Calculated properties

Cu(100) (clean surface), C atom (bonded to 3 H and C; one of 2 alike) of intact adsorbed acetylacetone (enol), adsorbed at an areal density of 0.99/nm² by r2SCAN+rVV10 => shortest bond length C-H 1.09 Å, longest bond length C-H 1.10 Å, bond length C-C 1.51 Å, height above the adsorbate-free surface's top heavy atom 2.9 Å
TiAlN2 (I4_1/amd), Ar bound to the N vacancy by PBEsol on rescaled r2SCAN geometries (remark: not checked against measurements; the small cell strains the interstitial, raising its energy) => log10 of the vacancies per host atom needed to trap half of the Ar (100 °C) -75.9, log10 of the vacancies per host atom needed to trap half of the Ar (400 °C) -42.1, log10 of the vacancies per host atom needed to trap half of the Ar (800 °C) -26.5
bare cubic TaN(100), distorted, Cl atom (bonded to Si) of intact adsorbed Si2Cl6, coverage 0.65 per nm² by r2SCAN on r2SCAN+rVV10 geometries (remark: the thin slab distorts; the surface is metastable, as it has a lower form; partly dissociated, with a bond stretched by over 18%; a charge-transfer final state, so the main line may lie higher) => Bader charge of Cl (with the core hole, counting its charge) -0.07 e, adsorbate's gain of Bader electrons with the core hole (which overstates the charge transfer) 0.69
a-InGaZnO4 terminated by OH at an areal density of 6.9 nm⁻², band of the bend of OH bonded to Ga and In (the lower in wavenumber of 2 such; one mode per cell) at the reacting site before the step O-GaMe2* + H2O → O-GaMe(OH)* + CH4 (earlier: GaMe3 binds at O-H and loses Me as CH4), simulation cell of 1.2 nm² by r2SCAN+rVV10 (remark: not checked against measurements; one small patch, and a learned potential made the glass) => infrared intensity (per cell, field normal to the surface) 1.0 km/mol
first-order saddle point on the gas-phase protolysis pathway from RuCl3F + HF to RuCl2F2 + HCl, on the singlet potential energy surface by ωB97X-D3(BJ) (remark: spin-contaminated) => magnitude of the imaginary frequency 710 cm-1, total Hirshfeld charge on the first reactant's atoms 0.07 e, magnitude of the net spin population on the first reactant's atoms 0.02
a regular C-C bond with added 2 H near the interface of SiO2 on the polar faces of 4H-SiC (model 4), 1.1 Å into the 4H-SiC from interface 1, the Si face, (0001), of 4H-SiC against SiO2 by TASK (remark: one site in one model; a metastable level in HSE06; the passivant doesn't stay bonded at the defect; its depth differs with its charge; the same calculation in HSE06 missed its lab check) => transition level above valence band of 4H-SiC (+2/+1) 0.49 eV
a-SiBCN containing 8 at.% H (Si28B24N54C8H10 cell), reaction Si-N + HBr → Si-Br + H-N of one molecule with one Si-N bond, for one 1.76 Å bond chosen for a low-energy transition state, attacked Si bonded to 4 N, leaving N bonded to 1 H and 2 Si at 123° and 123° to that bond by r2SCAN+rVV10 (remark: this method missed its lab check on reaction energies; the glass is a bond-switching model; this glass's gap and easiest reactions may be those of defects; the molecule splits at another bond first; the attacked bond doesn't fully break) => free energy of reaction (each gas at 1 bar, 25 °C) -0.46 eV, free energy of reaction (each gas at 1 bar, 400 °C) 0.09 eV, free energy of reaction (each gas at 1 bar, 900 °C) 0.80 eV
bilayer of GaSe-type Ga2SSe (Se-Ga-Ga-S from the bottom) on HfS2 in AbC AccA stacking, atomic planes listed from the bottom, A/B/C for anions, layers strained to share one in-plane unit cell by HSE06 on r2SCAN+rVV10 geometries (remark: not checked against measurements) => computed band gap 1.48 eV
Si-for-Mo substitution at the commensurate tetragonal MoSi2(110)/β-Si3N4(0001) interface, Mo replaced by an antisite 2.2 Å from the interface, coverage one antisite per 0.53 nm², 3 and 1 surface cells matched, relative rotation 29.9°, Si3N4 strained 3.1% and 2.8% by r2SCAN (remark: not checked against measurements; an idealized interface, with no sites tried inside the Si3N4; the two sides sheared, so it depends on the coverage; the antisite atom relaxes over 1 Å off that site) => segregation energy from a substitutional site in bulk MoSi2 (negative if bound) -2.91 eV
β-gallium oxide (C2/m), nitrogen-for-oxygen substitution next to a chlorine-for-oxygen substitution, charge +1, spin 1/2, on the O site with 3 Ga at a mean 1.91 Å and the O site with 3 Ga at a mean 1.87 Å, about C1 symmetry, nucleus: N with 3 Ga at 1.89 to 1.93 Å, part of the defect and with the most spin by r2SCAN on HSE06 geometries => quadrupole coupling eQVzz/h of ¹⁴N 3.96 MHz, net spin on the atom (in its Voronoi cell) 0.871 electrons
CH3CH(CH3)OH* → CH3CH(CH3)O* + H* on Rh(111) precovered with 3.0 CH2CHCH2/nm², A = 1.01 nm² by rev-vdW-DF2 (remark: this method missed its lab check on clean surfaces' barriers; any barrier to entering the layer is left out) => energy of the transition state relative to the gas-phase reactant 0.03 eV
hydroxylated monoclinic HfO2 (-111) carrying terminal OH at 2.3 nm⁻² and bridging OH at 2.3 nm⁻², ordered monolayer of the silanetriol C8H20O3Si (O-H* + R-Si(OH)3 → O-Si(OH)2R* + H2O, R = octyl), surface density 4.58 molecules per nm², 2 in each cell by optB88-vdW on rev-vdW-DF2 geometries (remark: not checked against measurements; the silanes aren't cross-linked) => reaction energy per molecule (from the uncoated surface and the gas, negative if favourable) -1.94 eV
single arsenic vacancy near the interface of fully strained In0.5Al0.5As on (001)-oriented In0.5Ga0.5As, 5.1 Å into the In0.5Al0.5As from interface 1, at a site bonded to 2 Al + 2 In, Fermi level at the VBM of In0.5Ga0.5As, against grey As by r2SCAN (remark: one site in one model; includes a wider rearrangement of the stack; not checked against measurements) => formation energy (charge -2) 4.89 eV
intermediate in the aqueous cleavage of the Sn-O bond of Sn(CH3)2(OH)-OSn(OH)2CH3 (a cluster model of a tin-oxo resist) by HF with H3O⁺, 3 further explicit waters, etchant at 1 mol/L, its parts already together, a path on which the metal first binds the new group; at this point: with the bond whole and a new group other than water on the metal by B3LYP-D4/C-PCM => Sn-O distance (bond to the leaving group) 2.100 Å, Sn-F distance (new bond) 2.100 Å, angle between the new bond and the bond to the leaving group 86 degrees
atomic N on α-cristobalite SiO2(101), NH2 coverage 4.9 nm⁻², coverage 0.61 per nm², reacted: N2H2 (with NH2 from the surface, on Si) by rev-vdW-DF2//r2SCAN+rVV10 (remark: not checked against measurements; the surface is metastable, as it has a lower form; other products may be lower) => reactive adsorption energy from the gas (negative if exothermic) -2.79 eV
boron nitride (F-43m), carbon-for-nitrogen substitution next to a beryllium-for-boron substitution, ground-state configuration in each charge state by DD-r2SCAN (remark: the pair may not be bound; not checked against measurements) => relaxation volume (charge -2, Fermi level at the valence band top) 5.5 Å³, relaxation volume (charge -2, Fermi level at the conduction band bottom) 4.2 Å³, slope of the formation energy with tensile biaxial strain in the (001) plane (charge -2, Fermi level at the valence band top) -219 meV/%, slope of the formation energy with tensile strain under uniaxial stress along [110] (charge -2, Fermi level at the valence band top) -111 meV/%
nickel monosilicide (Pnma), random substitution of silicon by chlorine, 3.1 defects per 100 lattice sites, i.e. 6% of the Si sublattice by PBEsol => typical distance from Cl to the nearest Cl 4.61 Å, typical distance from Cl to the nearest Si 2.88 Å, typical distance from Cl to the nearest Ni 2.23 Å, typical distance from Si to the nearest Si 2.64 Å, typical distance from Si to the nearest Ni 2.27 Å, typical distance from Ni to the nearest Ni 2.63 Å
a-InGaO (In:Ga = 1:5), O atom (bonded to 3 Ga; 3.09 Å from the defect) at interstitial H (charge -1; as a hydroxyl; nearest metals Ga at 2.3 Å, Ga at 2.5 Å, Ga at 2.6 Å, Ga at 2.7 Å and Ga at 2.9 Å) by r2SCAN (remark: not checked against measurements; a learned potential made the glass; metals trap two of the electrons, and in HSE06 such forms are almost never as stable as charge +1; includes a lasting rearrangement of the glass; without the cell's charged background, about 0.2 eV higher per unit of positive charge; with the core hole its sign may differ) => initial-state O 1s binding-energy shift (relative to its element's mean in the defect-free film) -0.66 eV, initial-state O 1s binding-energy shift (relative to the same atom without the defect) -0.04 eV
H12Si108 model of a-Si:H with 10% H, reaction Si-H + HCl → Si-Cl + H2 of one molecule with one Si-H bond, at one 1.49 Å bond picked for a low transition state, with the attacked Si bonded to H at 1.49, Si at 2.34, Si at 2.36 and Si at 2.37 Å, and the leaving H to 1 Si, in the product by r2SCAN+rVV10 (remark: a learned potential made the glass) => Bader charge of the attacked Si 0.42 e, Bader charge of the molecule's Cl -0.76 e
ML ZrS2 atop polar ML CuInP2Se6, √3×√3/1×1 supercell, twist angle 30°, polar layer strained to match, its polarization pointing away from ZrS2, which is on its Cu-free side by HSE06 on r2SCAN+rVV10 geometries (remark: not checked against measurements) => valence band maximum relative to the vacuum above (at Γ in the supercell's folded zone) -6.403 eV, share of the valence band maximum on layer 1 from the bottom 100 %, share of the valence band maximum on layer 2 from the bottom 0.00 %, conduction band minimum relative to the vacuum above (at M in the supercell's folded zone) -5.105 eV, share of the conduction band minimum on layer 1 from the bottom 2 %, share of the conduction band minimum on layer 2 from the bottom 98 %
silicon (Fd-3m), He interstitial at the 30° Shockley partial dislocation, Burgers vector 1/6⟨112⟩, line along ⟨110⟩, glide plane (111), core structure: glide set, with its core atoms paired along the line, one defect per 15.4 Å of line by r2SCAN (remark: this method missed its lab check) => binding energy to the dislocation (positive if they attract, Fermi level 0.14 eV above the valence band) 0.71 eV, binding energy to the dislocation (positive if they attract, Fermi level 0.73 eV above the valence band) 0.71 eV
In-Ga-Zn oxide (amorphous, 2:1:2 metal atomic ratio), O atom (neighbours Zn at 1.96 Å (which has 4 O), Ga at 2.04 Å (5 O), In at 2.11 Å (6 O), Zn at 2.24 Å (5 O); 3.94 Å from the defect) at an O vacancy holding two H (charge 0; as two H on metals; the missing O was bonded to 2 In and 1 Zn; nearest metals Zn at 2.0 Å, In at 2.1 Å, Zn at 2.9 Å, In at 3.1 Å and Zn at 3.4 Å) by LAK ΔSCF on r2SCAN geometries (remark: not checked against measurements; a learned potential made the glass; includes a lasting rearrangement of the glass) => core-level O 1s binding-energy shift (relative to its element's mean in the defect-free film) -0.39 eV
gas-phase dissociation IrCp(vtms)(CO) → IrCp(CO) + SiMe3(vinyl), vtms: vinyltrimethylsilane by B2GP-PLYP-D3(BJ)//ωB97X-D3(BJ) (remark: not checked against measurements; a ground state's spin is unsure) => bond dissociation energy at 0 K 3.05 eV
amorphous Ga-Zn oxide (Ga:Zn = 2:1), O atom (bonded to 3 Ga; 3.25 Å from the defect) at an O vacancy holding one H (charge +1; as H on metal; the missing O was bonded to 2 Ga and 1 Zn; nearest metals Ga at 1.6 Å, Zn at 1.9 Å, Ga at 2.1 Å, Zn at 3.4 Å and Zn at 3.7 Å) by HSE06 on r2SCAN geometries (remark: such values missed their lab check; a learned potential made the glass) => quadrupole coupling C_Q of ¹⁷O 3.89 MHz
gaseous TiFCl, name: chlorofluorotitanium by binary-encounter-Bethe (BEB) theory on G0W0 levels//ωB97X-D3(BJ) (remark: not checked against measurements) => total electron-impact ionization cross section at 70 eV 8.51 Å², total electron-impact ionization cross section at 100 eV 8.43 Å², total electron-impact ionization cross section at 200 eV 6.95 Å², total electron-impact ionization cross section at 500 eV 4.24 Å², total electron-impact ionization cross section at 1000 eV 2.62 Å²
Cu3Al (Pmmn), free-standing 0.42 nm thick (100) film, with the a axis shorter than b, 2 atomic layers by r2SCAN (remark: not checked against measurements) => excess energy over the bulk crystal (0 K) 0.521 eV/atom, excess energy per nominal surface area (0 K) 1.45 J/m²
the reaction MoCp2Cl2* + O* → MoCpCl2* + cyclo[CH(O)CHCHCHCH]* on Mo(110) precovered with 9.1 O per nm², 1.75 nm² cell by harmonic transition-state theory on r2SCAN+rVV10//rev-vdW-DF2 (remark: the same calculation in rev-vdW-DF2 missed its lab check on clean surfaces' barriers; the barrier may be far too high, as the path may not begin at the reactant's lowest pose; only an estimate, as no saddle converged; may be too fast, as any rise to the separated fragments isn't counted) => log10 of the forward rate constant in s⁻¹ (200 °C, per site at unit coverages) 2.1, log10 of the forward rate constant in s⁻¹ (300 °C, per site at unit coverages) 4.0, log10 of the forward rate constant in s⁻¹ (400 °C, per site at unit coverages) 5.3
cassiterite (tin dioxide), zinc-for-tin substitution, charge +2, spin 2, about C2v symmetry, nucleus: Sn with 6 O at 2.00 to 2.16 Å, 2.16 Å from the atom with the most spin, mean of 2 alike by DD-PBE0 on HSE06 geometries (remark: a lower, rearranged state exists; the isotropic part lacks core polarization) => isotropic ¹¹⁹Sn hyperfine coupling a 37.5 MHz, axial ¹¹⁹Sn hyperfine coupling b (A∥ = a + 2b) 1.54 MHz
a-InZnO (In:Zn = 2:1), O atom (bonded to 3 In; 2.69 Å from the defect) at an O vacancy holding two H (charge +2; as one H on metal and a hydroxyl; the missing O was bonded to 4 In; nearest metals In at 1.9 Å, In at 2.4 Å, In at 2.5 Å, In at 2.9 Å and Zn at 3.5 Å) by r2SCAN (remark: not checked against measurements; a learned potential made the glass; without the cell's charged background, about 0.2 eV higher per unit of positive charge; with the core hole its sign may differ) => initial-state O 1s binding-energy shift (relative to its element's mean in the defect-free film) 0.04 eV, initial-state O 1s binding-energy shift (relative to the same atom without the defect) 0.32 eV
wurtzite GaN (P63mc), P on N's site next to interstitial Ga, net spin 1 μB at charge +2 and 0 μB at charge +1 by DD-r2SCAN (remark: one charge is never the lowest (negative U)) => mass-weighted displacement ΔQ between the charge states (+2/+1) 4.03 amu^½ Å, largest displacement of an atom between the charge states (+2/+1) 0.45 Å
o-phase Hf0.5Zr0.5O2 MIM stack with TiN(111) as both electrodes, Hf atom (bonded to 1 H at 2.00 Å and 6 O at 2.06 to 2.48 Å; bonded to the added H; 2.7 Å into the orthorhombic Hf0.5Zr0.5O2 from the electrode's outer plane that the polarization points away from) at interstitial H (1.8 Å into the orthorhombic Hf0.5Zr0.5O2 from the electrode's outer plane that the polarization points away from) in a stack by r2SCAN ΔSCF (remark: atoms' shifts narrowly missed their lab check; one small model of the interface; the stack's own moments are left out; a final state screened by an electron from the metal, up to 1 eV under the poorly screened one; the oxide's binding energies are probably too high) => difference of the Hf 4f binding energy from that of gaseous HfF4 (the solid's counted from the Fermi level, and the gas's from the vacuum level) -8.85 eV
a-InZnO (In:Zn = 1:2), O atom (neighbours Zn at 1.99 Å (which has 4 O), Zn at 2.01 Å (4 O), Zn at 2.05 Å (4 O), In at 2.17 Å (5 O); 2.59 Å from the defect) at an O vacancy (charge +2; the missing O was bonded to 1 In and 3 Zn; nearest metals Zn at 1.9 Å, Zn at 2.3 Å, In at 2.3 Å, Zn at 2.6 Å and Zn at 2.9 Å), convolved with a 1 eV broadening function, energies calibrated on the observed peak of ZnO by LAK with a full core hole on r2SCAN geometries (remark: not checked against measurements; a learned potential made the glass) => peak cross-section of the O K-edge absorption (1st of 2 peaks) 1.15 Mb, peak cross-section of the O K-edge absorption (2nd of 2 peaks) 0.41 Mb